Simulation summary

Calculations on gaseous W(CO)4(NH3) (name: amminetetracarbonyltungsten) with B2GP-PLYP-D3(BJ)//ωB97X-D3(BJ) (remark: not checked against measurements) yield a first vertical ionization energy of 7.65 eV, an adiabatic ionization energy (AIE) of 7.52 eV, a vertical electron affinity EA_v of 0.98 eV, an electron affinity (adiabatic) of 1.23 eV and an anion vertical detachment energy of 1.51 eV.

Calculations on Ge [Fd-3m] (under equibiaxial tensile strain in the (100) plane, relaxed along the normal) with HSE06 on r²SCAN geometries (remark: not checked against measurements) yield an ideal biaxial tensile strength (estimated at the r2SCAN strain of maximum stress) of 10.7 GPa.

Calculations on a C substitutional on N in β-Si₃N₄ (q = 0, C3h) with r²SCAN yield a mean C–Si distance (defect C to 3 Si neighbours) of 1.809 Å and a total spin magnetic moment of 1 μB.

Calculations on a Ga atom (bonded to 4 O; 3.31 Å from the defect) at interstitial H (charge +1; as a hydroxyl; nearest metals In at 2.8 Å, Ga at 2.9 Å, In at 2.9 Å, In at 3.1 Å and In at 3.1 Å) in amorphous In-Ga oxide (In:Ga = 3:1) with r²SCAN (remark: not checked against measurements; a learned potential made the glass; includes a lasting rearrangement of the glass; without the cell's charged background, about 0.2 eV higher per unit of positive charge; with the core hole its sign may differ) yield a Ga 1s XPS binding energy shift (initial-state approximation) referenced to the mean of all Ga sites in the defect-free film of -0.28 eV and an initial-state contribution to the Ga 1s binding energy shift, referenced to the same atom with no defect present of -0.07 eV.

With harmonic transition-state theory on optB88-vdW//rev-vdW-DF2, we obtain for the reaction AlH2(Me-amd)* → AlH(Me-amd)* + H* on Al/Ni-terminated NiAl(110) (Me-amd: N,N'-dimethylacetamidinate) (remark: the same calculation in rev-vdW-DF2 missed its lab check on barriers) a decadic logarithm of the forward rate coefficient in s⁻¹ at 200 °C of 12.6, a decadic logarithm of the forward rate coefficient in s⁻¹ at 300 °C of 12.6, a decadic logarithm of the forward rate coefficient in s⁻¹ at 400 °C of 12.7, a common logarithm of the rate constant of the back reaction in s⁻¹ per site, at 300 °C and unit coverages of 11.3 and a log10 of the reactive sticking probability at 300 °C of 0.0.

With HSE06, we obtain for La₃B₂N₄ [Immm] (r2SCAN-optimized geometry with lattice parameters a < b < c) an areal ballistic conductance for transport normal to the (111) plane of 0.189 ×10¹⁵ S/m².

With r²SCAN, we obtain for La₃TiSb₅ [P6₃/mcm] (structure optimized with r2SCAN) (remark: without dispersion, so weakly bound layers or chains may lie too far apart) a ρ₀λ product along a (constant mean free path approximation) of 58.2 ×10⁻¹⁶ Ω m², a c-axis ρ₀λ figure of merit in the constant-mean-free-path approximation of 19.0 ×10⁻¹⁶ Ω m² and a ρλ (constant λ, from direction-averaged σ) of 34.5 ×10⁻¹⁶ Ω m².

With r²SCAN + Boltzmann transport with a constant mean free path, we obtain for ZrNiAl [P-62m] (structure optimized with r2SCAN) (remark: this method missed its lab check; so anisotropic that a polycrystal's value can lie far from the mean) a weak-field ordinary Hall coefficient at 295 K with the magnetic field along the a axis of -0.772 ×10⁻¹⁰ m³/C, a low-field ordinary Hall coefficient R_H at 295 K for B ∥ c of 73.9 ×10⁻¹⁰ m³/C and a direction-averaged initial slope dρ_H/dB of the ordinary Hall resistivity at 295 K (negative if electron-like) of 24.1 ×10⁻¹⁰ m³/C.

With ωB97M-V//ωB97X-D3(BJ), we obtain for the ionizing collision of an electron with a free IrF₂(NH₂) molecule producing IrF(NH₂) + F⁺ + 2e (remark: not checked against measurements; a ground state's spin is unsure) a reaction threshold energy from thermochemistry at 0 K of 21.18 eV.

With r²SCAN+rVV10, we obtain for t-Hf₀.₅Zr₀.₅O₂:Ho (P42/nmc) with 6.25% Ho on the cation sublattice and 1.56% charge-compensating V_O on the O sublattice (unstressed, disorder represented by a single Hf₁₅Zr₁₅Ho₂O₆₃ quasirandom cell) an effective coordination number of O of 3.4 and a mean bond length at O sites of 2.158 Å.

With HSE06 on r²SCAN geometries, we obtain for an O atom (bonded to 1 In, 1 Ga and 2 Zn; 3.01 Å from the defect) at an O vacancy (charge 0; the missing O was bonded to 1 In, 1 Ga and 1 Zn; nearest metals Ga at 1.4 Å, In at 1.8 Å, Zn at 2.5 Å, In at 3.5 Å and In at 3.5 Å) in amorphous In-Ga-Zn oxide (In:Ga:Zn = 1:1:4) (remark: such values missed their lab check; a learned potential made the glass) a C_Q(¹⁷O) of 2.08 MHz.

Calculations on vacant N site near the junction of Si₃N₄ with the (111) surface of Si (z = 3.6 Å into a-Si₃N₄ (z = 0 at interface 2), bonding neighbors: 3 Si) with HSE06 (remark: one site in one model; a metastable level; the glass itself may hold the carrier; the carrier is trapped on other atoms nearby; not converged with the cell's size; this method missed its lab check; includes rebonding) yield a mass-weighted displacement ΔQ between charge states 0 and -1 of 7.1 amu^½ Å.

With LAK on r²SCAN geometries, we obtain for an O atom (bonded to 1 In and 2 Ga; 3.12 Å from the defect) at interstitial H (charge +1; as a hydroxyl; nearest metals Zn at 2.3 Å, Zn at 2.4 Å, Ga at 2.5 Å, Ga at 2.8 Å and In at 3.2 Å) in amorphous InGaZnO4 (cooled at 270 K/ps) (remark: such values missed their lab check; a learned potential made the glass) a C_Q(¹⁷O) of 3.68 MHz.

With rev-vdW-DF2, we obtain for CH₂C(O)O* → CHC(O)O* + H* on Ru(10-11) (remark: not checked against measurements) a ΔE of reaction with adsorbates at infinite separation of 0.08 eV.

Calculations on an adsorbed layer of OH on Si-terminated C54-TiSi₂(111) (simulation cell of 1.36 nm² in the surface plane) with rev-vdW-DF2 (remark: not checked against measurements; the surface itself rearranges; at best metastable in rev-vdW-DF2; may be far too high, as forms that rebuild the surface were set aside) yield an E_f per adsorbate at 15.4 nm⁻² (average, referenced to H₂O(g) and H₂(g)) of -1.07 eV and an E_f per adsorbate at 17.6 nm⁻² (average, referenced to H₂O(g) and H₂(g)) of -1.00 eV.

Calculations on a carbon–silicon divacancy in 3C-SiC (3C polytype, charge +1, spin 3/2, about C3v symmetry, nucleus: Si with 3 C at 1.86 to 1.87 Å, 3.78 Å from the atom with the most spin, mean of 3 alike) with DD-PBE0 on HSE06 geometries (remark: a state with opposed spins is lower; not HSE06's ground state) yield a net spin within the atom's Voronoi cell of 0.011 electrons.